{"formula": "fluorinated monoclinic HfO2(-111), with 18.3 F per nm²", "case": "C atom (bonded to 3 H and C; C-C 1.53 Å; one of 3 alike) of intact adsorbed Hf(NEtMe)4, coverage 0.76 per nm²", "xc": "r2SCAN+rVV10", "remark": "the surface is metastable, as it has a lower form; a bond of the surface opens", "bond length C-H [Å]": 1.09, "height above the adsorbate-free surface's top heavy atom [Å]": 4.6}